CeU4CN4 in R-3m, No. 166 by r2SCAN => electronic density of states at the Fermi level N(E_F) 0.91 per eV per atom
ZrCo5Si3 in P6_3/m, No. 176 by r2SCAN => electronic density of states at the Fermi level N(E_F) 0.47 per eV per atom
Hf6FeSb2 in P-62m, No. 189 by r2SCAN => electronic density of states at the Fermi level N(E_F) 0.54 per eV per atom
Au3Ge2Bi2 in C2/m by r2SCAN+rVV10 => electronic density of states at the Fermi level N(E_F) 0.37 per eV per atom
TaBe in Cmcm by r2SCAN => electronic density of states at the Fermi level N(E_F) 0.60 per eV per atom
ScRhIr6 in Fm-3m by r2SCAN => electronic density of states at the Fermi level N(E_F) 0.65 per eV per atom
ZrV2Ni4As4 in Pm, No. 6 by r2SCAN => electronic density of states at the Fermi level N(E_F) 0.37 per eV per atom
La2RuIr3Ga4 in P-4m2, No. 115 by r2SCAN => electronic density of states at the Fermi level N(E_F) 0.53 per eV per atom
Ni8GaSi2 in C2/m, No. 12 by r2SCAN => electronic density of states at the Fermi level N(E_F) 0.64 per eV per atom
Y5Ni2Cu in I4/mcm, No. 140 by r2SCAN => electronic density of states at the Fermi level N(E_F) 1.10 per eV per atom
Y3Pd2Si4 in C2/m, No. 12 by r2SCAN => electronic density of states at the Fermi level N(E_F) 0.38 per eV per atom
Fe3Ge in Pm-3n, No. 223 by r2SCAN => electronic density of states at the Fermi level N(E_F) 0.33 per eV per atom
Mg2Rh5GaP2 in P4/mbm, No. 127 by r2SCAN => electronic density of states at the Fermi level N(E_F) 0.30 per eV per atom
SrRuRhB2 in I-4m2, No. 119 by r2SCAN => electronic density of states at the Fermi level N(E_F) 0.33 per eV per atom
Sc2Fe3Ga in R-3m, No. 166 by r2SCAN => electronic density of states at the Fermi level N(E_F) 0.61 per eV per atom
Ag4Cl3F2 in C2/c, No. 15 by r2SCAN => electronic density of states at the Fermi level N(E_F) 0.25 per eV per atom